First-principles data

Q: What does DFT-PBEsol give for Se_Cl in antiperovskite Na3OCl (1/8 substitution)?
A: The M_tot per cell is 1 μB and the max. atomic spin moment ms is 0.208 μB.